Calculated properties

compound & case & method & remark & result \\
\hline
gaseous MoBr3⁺ & triplet, cation of: molybdenum tribromide & r²SCAN-D4//ωB97X-D3(BJ) & the singlet is spin-contaminated, so the true gap may differ much & singlet energy relative to the triplet (without ZPE) 0.22 eV \\
bcc Mo Σ3(111)[11̄0] STGB (interstitial N at the boundary) & one N per 0.17 nm² of grain boundary, 0 K tensile test along the boundary normal without Poisson contraction, 30-site bicrystal, smallest width 4.5 Å, boundary separation 14 Å, strain referenced to the pristine bicrystal length, tensile positive & PBEsol & - & σ_nn(ε = 0%) -4.4 GPa; σ_nn(ε = 3%) 7.9 GPa; σ_nn(ε = 6%) 17.4 GPa; σ_nn(ε = 9%) 24.7 GPa; σ_nn(ε = 12%) 30.4 GPa \\
reaction IrH(PF3)4(g) + CH3OH(g) + 7/4 O2(g) → Ir(s) + 4 PF3(g) + CO2(g) + 5/2 H2O(g) & - & rev-vdW-DF2 & this method missed its lab check, putting depositions too far uphill & ΔE_el for the reaction -5.68 eV; ΔG at 200 °C with each gas at 1 bar -8.59 eV; ΔG at 300 °C with each gas at 1 bar -9.15 eV; ΔG at 400 °C with each gas at 1 bar -9.71 eV \\
aqueous [Ru(NH2OH)(OH)(H2O)4]⁺ & octahedral, singlet, ligand bound by 1 amine N, protonated at O on N; ligand, in any protonation state: hydroxylamine & ωB97M-V/SMD//B3LYP-D4 with no outer waters & - & Wiberg bond index (WBI) for Ru–N(amine) 0.47; WBI of the Ru–O(hydroxide) bond 0.42; smallest Ru–O(water) Wiberg bond index (WBI) 0.23; highest Wiberg bond index (WBI) between Ru and a coordinated water molecule 0.28 \\
Si2Cl6 adsorbed on Si-terminated CoSi2(111) precovered with 2.0 Co(Cp) per nm² & surface cell area 1.49 nm² & optB88-vdW//rev-vdW-DF2 & the same calculation in rev-vdW-DF2 missed its lab check on clean surfaces & binding energy to the surface (negative if bound) -0.89 eV \\
Ge-doped antipolar orthorhombic Pbca Hf₀.₅Zr₀.₅O₂ with 18.8% of the cation sites occupied by Ge & relaxed lattice parameters and positions (zero stress), one Hf₁₃Zr₁₃Ge₆O₆₄ SQS, no configurational averaging & PBEsol & not checked against measurements; the polar phase is strongly distorted & total energy difference with respect to the polar Pca2_1 polymorph 61.4 meV per formula unit \\
RP-phase Sr₅Ti₄O₁₃ & (001) film clamped to the lattice of SrVO3, space group Ccce, the ideal Ruddlesden-Popper cell's axes a ≤ b & PBEsol on r²SCAN+rVV10 geometries & not checked against measurements & average BEC of O along a -3.21 e; average Born dynamical charge of O along b -3.21 e; mean Born effective charge Z*_cc of O -2.91 e \\
interstitially incorporated Cu in amorphous Ga₂O₃ & charge state +2, averaged over the lowest-energy site in each cell & r2SCAN & a learned potential made the glass & q_Bader(Cu) 1.15 e; total magnetic moment 1 μ_B \\
F-covered amorphous HfO₂ (6.7 F atoms/nm²) & reaction Hf* + 4 F* + pyridine(g) → Hf vacancy + HfF4(py)(g) (py = pyridine) at a top Hf atom (originally bonded to 5 F and 1 O), 1.19 nm² surface cell & r²SCAN+rVV10 & not checked against measurements; one patch of a glass that a learned potential made; the surface is metastable, as it has a lower form & overall energy of reaction per atom etched 3.11 eV \\
theta-alumina & Mg(Al), ground-state configuration in each charge state & HSEsol & not checked against measurements & (+/0) level relative to the valence band maximum 0.11 eV; rate of change with pressure of E_T − E_V for the (+1/0) level -7 meV/GPa; rate of change with pressure of E_C − E_T for the (+1/0) level 52 meV/GPa \\
the second transition state in the aqueous cleavage of the B-O bond of B(OH)2-OSi(OH)3 (a cluster model of borosilicate glass) by water (helped by F⁻) & 3 further explicit waters, etchant at 1 mol/L, associative path; at this point: H transfer & ωB97M-V/SMD//B3LYP-D4 & - & B-O WBO (bond to leaving group) 0.79; net atomic charge of the boron centre from intrinsic atomic orbitals 0.90 e; net atomic charge of the leaving O from IAO population analysis -0.91 e \\
antipolar Pbca ZrO₂ (001) slab in vacuum (6 cation layers) & indexing cell 10.1 Å × 5.3 Å × 5.1 Å, H₂O uptake of 2 per 53 Å² per side & LDA on r²SCAN+rVV10 geometries & the same calculation in r2SCAN+rVV10 missed its lab check & surface energy (mean of both faces, relative to the crystal and free H2O at 0 K) 0.47 J m-2; binding energy per adsorbed H₂O relative to the pristine film (negative for favorable binding) -2.416 eV \\
loss of one Cl atom from adsorbed Al(CH₃)Cl to the W(110) surface, leaving Al(CH₃)* and Cl* & - & harmonic transition-state theory on r²SCAN+rVV10//rev-vdW-DF2 & the same calculation in rev-vdW-DF2 missed its lab check on barriers & lg(k_rev/s⁻¹) at 300 °C, site-normalised, unit coverages 8.7 \\
gaseous NbO2Br & name: bromodioxoniobium & ωB97M-V//ωB97X-D3(BJ) & not checked against measurements & vertical ionization potential 11.09 eV; adiabatic ionisation energy 10.67 eV; vertical electron affinity (VEA) 2.28 eV; adiabatic electron affinity 2.48 eV; anion VDE 2.65 eV \\
α-AlF₃(112̄0) & reaction Al* + CO(g) → Al(CO)* at a top Al atom (originally bonded to 5 F), 1.39 nm² surface cell & ωB97M-V//r²SCAN+rVV10 & not checked against measurements & reaction energy of the ligand's uptake -0.75 eV \\
a-TiO₂ slab with 4.1 surface OH per nm² & reaction C5H13O2Si* + H2O → C5H14O3Si + H* at a full inhibitor layer of trimethoxy(propyl)silane (bound by Si(nPr)(OMe)3 + H* → SiC5H13O2* + CH4O; 2.0 per nm²), A = 1.46 nm², P = 10 Pa & transition-state theory on ωB97M-V//r²SCAN+rVV10 & r2SCAN+rVV10 missed its lab check on layers' densities and losses; one patch of a glass that a learned potential made; the loss may only thin the layer; the reference surface relaxed to a lower form & log10(r_net / s⁻¹) per site at 150 °C, competing reactions neglected -12.3; log10(r_net / s⁻¹) per site at 250 °C, competing reactions neglected -10.0; log10(r_net / s⁻¹) per site at 350 °C, competing reactions neglected -8.5; log10(r_net / s⁻¹) per site at 450 °C, competing reactions neglected -7.3 \\